Calculated properties

## SrFeO2 in P4/mmm, spins ferromagnetic
HSE results
computed band-gap energy: 0.00 eV

## ZrNb5 in P2/m, -0.75% uniaxial strain along [010]
r²SCAN results
mean density of states in a window of roughly ±0.2 eV centred on EF: 1.391 states/eV per atom

## cubic SrF2 in Fm-3m
PBE+D3(BJ) results
remark: doubtful
hole effective mass (harmonic mean over directions): 2.264 m_0

## rhombohedral SnBi2Te4 in R-3m, #166
r²SCAN+rVV10 results
computed band-gap energy: 0.56 eV

## tetragonal NiSe in P4_2/mmc, #131, +3% [001] uniaxial strain, lateral dimensions fixed
GGA-PBEsol results
lowest optical phonon frequency at Γ (imaginary shown as negative): 123.7 cm^-1

## hexagonal RbAg4In6 in P-6m2, #187
LDA (VWN) results
computed band-gap energy: 0.00 eV

## rhombohedral YLaAl2O6 in R3, #146, at the lattice parameters of YLuAl2O6
GGA-PBEsol results
electron effective mass: 0.81 m_0

## In2GaPSb2 in P3m1
PBE+D3(BJ) results
E_form: -0.09 eV atom⁻¹

## Lu4Bi3P in Pm-3m, on the lattice of Lu4Sb3P
GGA-PBE results
remark: doubtful
polycrystalline shear modulus in the Voigt-Reuss-Hill approximation: 45.01 GPa
Young's modulus (Voigt–Reuss–Hill average): 113.2 GPa
elastic tensor component C11: 189.7 GPa
elastic tensor component C12: 22.15 GPa
elastic tensor component C44: 28.91 GPa
Voigt-Reuss-Hill Poisson ratio ν_VRH: 0.258

## TaP in I41md
GGA-PBE results
polycrystalline shear modulus in the Voigt-Reuss-Hill approximation: 120.8 GPa
Young's modulus (Voigt–Reuss–Hill average): 302.9 GPa
elastic tensor component C11: 356.8 GPa
elastic tensor component C12: 161.5 GPa
elastic tensor component C13: 132.2 GPa
elastic tensor component C33: 294.6 GPa

## InTe, two-dimensional (2D) nanosheet
HSE06@PBE results
computed direct gap Eg,dir: 2.387 eV

## orthorhombic BaCaTi2O6 in Imm2, #44, (100) plane strained biaxially by +2%, remaining dimensions unchanged
GGA-PBEsol results
mean NN distance: 2.015 Å
minimum first-shell coordination distance d_min of O: 1.846 Å
largest O–ligand distance in the first coordination shell: 2.025 Å

## tetragonal In2GaAlAs4 in P-4m2, #115
r²SCAN results
polycrystalline shear modulus in the Voigt-Reuss-Hill approximation: 36.55 GPa
Young's modulus (Voigt–Reuss–Hill average): 92.60 GPa
elastic tensor component C11: 121.2 GPa
elastic tensor component C12: 26.76 GPa
elastic tensor component C13: 49.97 GPa

## ThCr2Si2-type LaCo2P2, ferromagnetic (001) planes stacked antiferromagnetically
GGA-PBE results
V/N: 16.1 Å^3/atom

## trigonal Al2NP in P3m1, #156
GGA-PBE results
elastic tensor component C44: 48.02 GPa
Voigt-Reuss-Hill Poisson ratio ν_VRH: 0.284
empirically estimated Vickers hardness: 8.492 GPa
speed of sound (longitudinal, polycrystalline): 8.326 km/s
aggregate shear-wave velocity VS: 4.573 km/s
θD from the mean sound velocity: 611.7 K

## CuInF4 in Cmmm, +5.4% shear strain between [010] and [100]
GGA-PBE results
computed band-gap energy: 0.00 eV